Compound, Space group, System, Method, Remark, Result
Cr5Se8 (100) surface, C2/m, "outermost layer half a layer of Cr, subsurface Se", r2SCAN, -, atom-projected moment m of the Cr atoms closest to the surface 2.99 Bohr magnetons
Cu2Fe2Ge4O13 (001) surface, P2_1/m, "outermost layer 2 O, subsurface Ge", r2SCAN+U, -, atom-projected moment m of the Fe atoms closest to the surface 3.67 Bohr magnetons; atom-projected moment m of the Cu atoms closest to the surface 0.67 Bohr magnetons
TaFeCoGa (100) surface, F-43m, "outermost layer half a layer of FeCo, subsurface TaGa", r2SCAN, -, atom-projected moment m of the Co atoms closest to the surface 1.51 Bohr magnetons; atom-projected moment m of the Fe atoms closest to the surface 2.90 Bohr magnetons
MnNb3O6 (11-1) surface, C2/m, "outermost layer 2 O, subsurface O", r2SCAN, -, atom-projected moment m of the Mn atoms closest to the surface 4.20 Bohr magnetons
Tm3Fe4Ge4 (011) surface, Immm, "outermost layer Tm, subsurface Fe", r2SCAN, 4f moments left out, atom-projected moment m of the Fe atoms closest to the surface 2.83 Bohr magnetons
Ba5In2Al2IrO13Cl (11-20) surface, P6_3/mmc, "outermost layer 4 O, subsurface Ba5In2Al2IrO5Cl", r2SCAN, -, atom-projected moment m of the Ir atoms closest to the surface 0.79 Bohr magnetons
MnV4Se8 (100) surface, F-43m, "outermost layer 2 Se, subsurface 2 Se and 2 V", r2SCAN, -, atom-projected moment m of the V atoms closest to the surface 1.41 Bohr magnetons; atom-projected moment m of the Mn atoms closest to the surface 4.18 Bohr magnetons
VO2(M1), P21/c, "(11-1) surface, ending in O over V2O2", r2SCAN, -, atom-projected moment m of the V atoms closest to the surface 0.73 Bohr magnetons
ZnNi2O3(O2), C2/m, "(20-1) face, outermost layer O, subsurface Ni", r2SCAN, -, atom-projected moment m of the Ni atoms closest to the surface 1.15 Bohr magnetons
MnCo3Ga2 (0001) surface, P-3m1, "outermost layer half a layer of Ga, subsurface Co and Ga", r2SCAN, -, atom-projected moment m of the Mn atoms closest to the surface 3.13 Bohr magnetons
ZnRhF6 (0001) surface, R-3, "outermost layer half a layer of Zn, subsurface 3 F", r2SCAN, -, atom-projected moment m of the Rh atoms closest to the surface 0.54 Bohr magnetons
ThCr2Si2-type LaCo2Si2, I4/mmm, "(103) surface, ending in Co over Si", r2SCAN, -, atom-projected moment m of the Co atoms closest to the surface 1.43 Bohr magnetons
orthorhombic barium vanadium sulfide (010) surface, Cmc2_1, "outermost layer S, subsurface Ba", r2SCAN, -, atom-projected moment m of the V atoms closest to the surface 0.89 Bohr magnetons
Eu3Ag2 (100) surface, P4/mbm, "outermost layer half a layer of Eu, subsurface Ag", r2SCAN, -, atom-projected moment m of the Eu atoms closest to the surface 7.04 Bohr magnetons
La2NiO4 (001) surface, Cmce, "outermost layer half a layer of O, subsurface O", r2SCAN+U, -, atom-projected moment m of the Ni atoms closest to the surface 1.57 Bohr magnetons
MnTa2Se4 (100) surface, C2/m, "outermost layer half a layer of Mn, subsurface Se", r2SCAN, -, atom-projected moment m of the Mn atoms closest to the surface 4.10 Bohr magnetons
weberite-type Na2NiCrF7 (010) surface, -, "outermost layer half a layer of NaNiF, subsurface 2 F", r2SCAN+U, -, atom-projected moment m of the Ni atoms closest to the surface 1.67 Bohr magnetons; atom-projected moment m of the Cr atoms closest to the surface 2.35 Bohr magnetons
monoclinic potassium chromium trifluoride (010) surface, -, "outermost layer half a layer of K, subsurface F", r2SCAN+U, -, atom-projected moment m of the Cr atoms closest to the surface 3.02 Bohr magnetons
CsTiBr3 (010) surface, C2/m, "outermost layer half a layer of Br, subsurface CsTiBr", r2SCAN+U+rVV10, -, atom-projected moment m of the Ti atoms closest to the surface 1.60 Bohr magnetons
Cu(OH)F (copper hydroxyfluoride), P2_1/c, "(100) face, outermost layer H, subsurface F", r2SCAN+rVV10, -, atom-projected moment m of the Cu atoms closest to the surface 0.72 Bohr magnetons
NiTi2S4, C2/m, "(20-1) surface, ending in S over Ti", r2SCAN, -, atom-projected moment m of the Ti atoms closest to the surface 0.12 Bohr magnetons; atom-projected moment m of the Ni atoms closest to the surface 0.89 Bohr magnetons
TbMn6Sn6 (0001) surface, P6/mmm, "outermost layer half a layer of Sn, subsurface Sn", r2SCAN, 4f moments left out, atom-projected moment m of the Mn atoms closest to the surface 3.95 Bohr magnetons
L12 triiron aluminide (110) surface, -, "outermost layer half a layer of Fe, subsurface FeAl", r2SCAN, -, atom-projected moment m of the Fe atoms closest to the surface 2.91 Bohr magnetons
GdCoSi (001) surface, P4/nmm, "outermost layer Gd, subsurface Si", r2SCAN, -, atom-projected moment m of the Gd atoms closest to the surface 7.12 Bohr magnetons